{"compound": "BaSrTlTaO6", "space_group": "#216", "method": "r2SCAN meta-GGA", "remark": "doubtful: the cell and its end members may not have kept one structure", "energy of mixing from Sr2TlTaO6 and Ba2TlTaO6 in the Fm-3m structure [meV/atom]": 3.066}